Simulation summary

Calculations on Cr substituting for Mn in SrMn2F6 (C2/m) (1 in 8) with r²SCAN (remark: not the ground state) yield a net spin magnetic moment per cell of 39 μB and a maximum spin magnetic moment on a single atom of 4.380 μB.